DFT results

GaB₂As₂Sb (space group #44), (100) facet, 5.3 Å thick layer
functional: DFT-PBEsol
vacuum work function: 5.1 eV